DFT results

Q: What does MS-PBEl give for PdNi2Ga (P4/mmm)?
A: The N(E) within ~0.2 eV of E_F is 0.513 states/eV per atom, the average Fermi velocity is 3.289 10⁵ m/s, the spin polarisation in the vicinity of the Fermi level is -59.60 % and the highest spin magnetic moment among all atomic sites is 0.498 μ_B.

Task: estimate the rVV10 result for Sc3BiSeTe5 (Cm, no. 8) (remark: without LO-TO splitting).
Answer: highest phonon wavenumber at q = 0 (without LO–TO splitting) 242 1/cm

Task: estimate the DD-RSH-CAM result for Mg2HgZn5Se8 (P3m1, no. 156) (uniaxially strained by +3% along [11-20]).
Answer: calculated smallest valence-to-conduction band gap at the same k-point 1.951 eV

Task: estimate the PET-OMAD-S (machine-learned potential) result for Nb3TiCN3 (P4mm).
Answer: ΔH_f -1.2 eV atom⁻¹

Q: What does PET-OMat-S (machine-learned potential) give for MoV2N (C2/m, no. 12)?
A: The mean atomic volume is 12 Å³ per atom.

Task: estimate the rSCAN result for NbTiC (P4/nmm, no. 129).
Answer: mean atomic volume 14 Å³ per atom

Q: What does r2SCAN-L give for ZnTlAsSe (R3m)?
A: The mean atomic volume is 27 Å³ per atom.

Q: What does r2SCANh give for CrTiSi3C5 (P3m1)?
A: The highest spin magnetic moment among all atomic sites is 2.057 μ_B.

Task: estimate the optB88-vdW result for In3Ga2N4As (R3m, no. 160) (uniaxially strained by +0.75% along [0001]).
Answer: N(E) within ~0.2 eV of E_F 0.045 states/eV per atom

Q: What does MACE-MPA-0 (machine-learned potential) give for K2PbI4 (C2/m, no. 12) (remark: without LO-TO splitting)?
A: The highest phonon wavenumber at q = 0 (without LO–TO splitting) is 116 1/cm.

Task: estimate the WC result for CdHgZn2S4 (I-42m, no. 121).
Answer: ΔH_f -0.6 eV atom⁻¹

Q: What does vdW-DF give for AgSn2 (Fm-3m) (-0.8% biaxial strain in the (111) plane)?
A: The mean atomic volume is 29 Å³ per atom.

Task: estimate the PBEsol result for alpha-Ta2C (P-3m1, no. 164).
Answer: N(E) within ~0.2 eV of E_F 0.241 states/eV per atom

Task: estimate the HSE06 result for La2RuPtSi6 (Amm2).
Answer: N(E) within ~0.4 eV of E_F 0.261 states/eV per atom, shear modulus (VRH average) 72.47 GPa, E_Hill 182.8 GPa, ω_max(Γ) of the simulation cell 423.5 1/cm, Poisson's ratio (Hill) 0.261 and longitudinal acoustic velocity (polycrystalline average) 5.725 km/s

Q: What does PBEsol give for AuSbSe2 (R-3m, no. 166)?
A: The θ_D^el is 180.6 K.

Task: estimate the PBEsol result for MnCo4InGa2 (Pmmm, no. 47).
Answer: N(E) within ~0.2 eV of E_F 0.622 states/eV per atom, spin polarisation in the vicinity of the Fermi level 41.37 %, shear modulus (VRH average) 67.05 GPa, E_Hill 179.5 GPa, highest spin magnetic moment among all atomic sites 2.779 μ_B and Poisson's ratio (Hill) 0.339

Task: estimate the r2SCAN0+SOC result for ZnSc2GeN4 (I-4, no. 82).
Answer: mean atomic volume 13 Å³ per atom

Task: estimate the DD-RSH-CAM result for KIrSe2 (P-3m1, no. 164).
Answer: calculated band gap E_g 2.2 eV

Task: estimate the LDA result for FrRbNa2OBr2 (I4mm).
Answer: average ε_∞ 3.418 and mean long-wavelength refractive index 1.849

Task: estimate the PBEsol result for Hf2VN3 (Immm).
Answer: frequency of the lowest Γ-point optical mode (negative values denote imaginary frequencies) 109.9 1/cm

Q: What does PBEsol give for InPbI2Br (Cm, no. 8)?
A: The directionally averaged hole effective mass (harmonic mean) is 0.698 m0, the shear modulus (VRH average) is 5.78 GPa, the E_Hill is 14.79 GPa, the Poisson's ratio (Hill) is 0.281 and the longitudinal acoustic velocity (polycrystalline average) is 1.843 km/s.

Q: What does r2SCAN+D3(BJ) give for GaSeCl (P21/m)?
A: The lattice parameter a is 5.492 angstrom, the b is 3.796 angstrom, the c lattice constant is 7.500 angstrom, the D_calc is 3.911 g/cm³, the ⟨d_NN⟩ is 2.235 angstrom and the angle β between the conventional lattice vectors a and c is 90.75 °.
As measured, GaSeCl (phase not stated) has a density of 3.54 g/cm³.

Task: estimate the PBEsol result for PtAg (P-3m1).
Answer: ρλ perpendicular to the c-axis 7.021 10⁻¹⁶ Ω m² and ρ × λ parallel to the c axis 15.13 10⁻¹⁶ Ω m²

Q: What does HSE06 give for ilmenite CdSnO3?
A: The calculated band gap E_g is 2.8 eV.
In experiments on it, the band gap is 3.07 eV (ilmenite).